First-principles data

Formula & Symmetry & System & Functional & Remark & Result & observed \\
\hline
(901) W surface & Im$\bar{3}$m, no. 229 & unreconstructed, vicinal to (100) & LDA on rescaled PBEsol geometries & not checked against measurements & surface energy 4.38 J/m² & W (Im-3m): mean surface energy 2.9 J/m² (crystal-vapor) \\
pristine (0001) facet of β-phase Si$_3$N$_4$ & - & F atom (bonded to C; F-C 1.30 Å; one of 2 alike) of intact adsorbed hexafluorobutadiene, coverage 0.67 per nm² & PBEsol ΔSCF on r2SCAN+rVV10 geometries & its lab check passed, but had no case like this; the surface is metastable, as it has a lower form; at best metastable, as a reacted form is lower; less sure, as electrons probably drifted into a level that the hole pulls down & core-level F 1s binding energy (from the vacuum level of the adsorbate-free surface, calibrated to one measured line) 694.92 eV & - \\
gaseous Ir(CO)(N2) & - & name: carbonyl(dinitrogen)iridium & G0W0@ωB97X-D3(BJ)//ωB97X-D3(BJ) & not checked against measurements & binding energy of occupied level 7 (counted from the highest, with levels of like energy grouped) 15.4 eV; binding energy of occupied level 8 (counted from the highest, with levels of like energy grouped) 15.7 eV; binding energy of occupied level 9 (counted from the highest, with levels of like energy grouped) 17.0 eV; binding energy of occupied level 10 (counted from the highest, with levels of like energy grouped) 17.4 eV; binding energy of occupied level 11 (counted from the highest, with levels of like energy grouped) 18.9 eV; binding energy of occupied level 12 (counted from the highest, with levels of like energy grouped) 21.1 eV & - \\
HfZrO$_4$ & Pc, no. 7 & pair made of a Ti substitutional on Hf and a C substitutional on O, polar orthorhombic phase, Hf and Zr in alternate (001) planes, charge +1, spin 1/2, on the O site with 2 Hf and 1 Zr at a mean 2.11 Å, about C1 symmetry, nucleus: Ti with 6 O at 1.96 to 2.33 Å and 1 C at 2.02 Å, part of the defect, 2.02 Å from the atom with the most spin & r2SCAN on HSE06 geometries & transition-metal guests' couplings missed their lab check; this charge is never the stable one; much of the isotropic part may be the PAW potential's error; the orbital term is left out, and may be large; in a test radical the isotropic part was over 25% off the all-electron value & isotropic ⁴⁷Ti hyperfine coupling a 3.17 MHz & - \\
zinc blende SiGe & - & Pt substitutional on Si, an ordered alloy, charge +1, spin 1/2, about C3v symmetry, nucleus: Pt with 4 Ge at 2.42 to 2.43 Å, part of the defect and with the most spin & hybrid DFT (HSE06) & transition-metal guests' couplings missed their lab check; sensitive to the k-mesh; the orbital term is left out, and may be large & axial ¹⁹⁵Pt hyperfine coupling b (A∥ = a + 2b) 260 MHz & - \\
N-doped antipolar Pbca HfO$_2$ (3.12% of anion sites) with charge-compensating vacancies on 1.56% of the O sites & - & clamped to the polar phase's (111) plane at -2% biaxial strain, in its own lowest orientation, Hf32O61N2 cell & r2SCAN+rVV10 & - & effective coordination number of Hf 6.7; mean bond length of Hf 2.119 Å; effective coordination number of O 3.4; mean bond length of O 2.118 Å; effective coordination number of N 3.9; mean bond length of N 2.106 Å & - \\
InAlP$_2$ & P$\bar{4}$m2, no. 115 & interstitial Mn & r2SCAN with HSE06 band edges & a lower state may be missing & zero phonon line (hole capture at charge +1) 1.42 eV; relaxation energy (hole capture at charge +1) 0.13 eV; emission width at 300 K (hole capture at charge +1) 0.20 eV & - \\
MoP & P-6m2 & interstitial Fe & RPBE on r2SCAN geometries & - & magnetic moment of Fe 0.42 μB & - \\
rutile SnO$_2$ & P4$_2$/mnm, no. 136 & Si substitutional on Sn, charge 0, D2h symmetry, local vibrational mode: the 2nd highest of 3, mostly of atoms other than the defect's Si, in a phonon gap & DFT (r2SCAN) & its lab check passed, but had no case like this; may lie within the host's longitudinal optical band & harmonic wavenumber 402 cm-1 & - \\
fluorinated m-HfO$_2$(001) with 7.6 bridging F/nm² & - & C atom (bonded to 3 H and Si; one of 3 alike) of intact adsorbed SiMe3(NMe2), coverage 0.95 per nm² & PBEsol ΔSCF on r2SCAN+rVV10 geometries & its lab check passed, but had no case like this; one of several forms of this termination; the surface is metastable, as it has a lower form & core-level C 1s binding energy (from the vacuum level of the adsorbate-free surface, calibrated to one measured line) 289.65 eV & - \\
amorphous Al$_2$O$_3$ film on amorphous InGaZnO$_4$ & - & O atom (bonded to 1 H at 0.98 Å, 1 Ga at 1.92 Å and 2 In at 2.23 to 2.47 Å; bonded to the added H; 5.8 Å into the amorphous InGaZnO4 from the interface) at C on O's site with added H (charge +7; 4.6 Å into the amorphous InGaZnO4 from the interface) in a stack & hybrid DFT (HSE06) & one small model of the interface; includes a wider rearrangement of the stack; an unsure alignment; atoms move off their sites & intrinsic-atomic-orbital (IAO) charge of O (ground state) -0.73 e & - \\
N-site C at the (11$\bar{2}$1) twin boundary in TaN (WC structure type) & - & one solute atom per 0.66 nm² & DFT (r2SCAN) & not checked against measurements & segregation energy from a substitutional site in bulk TaN (negative if bound) (most stable site) -0.08 eV & - \\
rutile GeO2 & P42/mnm & Cu on Ge's site, charge 0, spin 3/2, about Cs symmetry, nucleus: O with 2 Ge at 1.97 to 2.02 Å and 1 Cu at 1.98 Å, 1.98 Å from the atom with the most spin & hybrid DFT (HSE06) & - & principal ¹⁷O hyperfine value (smallest in size) -3.76 MHz; principal ¹⁷O hyperfine value (middle in size) 15.1 MHz; principal ¹⁷O hyperfine value (largest in size) -111 MHz; core-polarization part of the isotropic ¹⁷O hyperfine coupling 41.2 MHz & - \\
amorphous gallium zinc oxide with an atomic Ga:Zn ratio of 2:1 & - & O atom (bonded to 2 Ga and 1 Zn; 2.72 Å from the defect) at an O vacancy holding one H (charge -1; as H on metal; the missing O was bonded to 2 Ga and 2 Zn; nearest metals Ga at 1.8 Å, Zn at 2.1 Å, Zn at 2.1 Å, Ga at 2.4 Å and Ga at 3.3 Å) & DFT (r2SCAN) & such values missed their lab check; a learned potential made the glass; metals trap two of the electrons; includes a lasting rearrangement of the glass & quadrupole coupling C_Q of ¹⁷O 5.15 MHz; field-gradient asymmetry η 0.40 & - \\
clean surface of Al$_2$O$_3$ in the amorphous phase & - & N atom (bonded to 2 C and Si, and to Al of the surface) of intact adsorbed SiMe3(NMe2), coverage 0.90 per nm² & r2SCAN ΔSCF on r2SCAN+rVV10 geometries & its lab check passed, but had no case like this; one small patch, and a learned potential made the glass; at best metastable, as a reacted form is lower & core-level N 1s binding energy (from the vacuum level of the adsorbate-free surface, calibrated to one measured line) 405.51 eV & - \\
N_Se adjacent to V_Se in the same Se plane, free-standing 2H-WSe$_2$ single layer & - & - & dielectric-dependent range-separated hybrid r2SCAN & a charge is only barely stable; such values missed their lab check & transition level above valence band (+1/0) 0.12 eV; transition level below conduction band (+1/0) 2.46 eV; transition level relative to the vacuum level (+1/0) -5.65 eV & - \\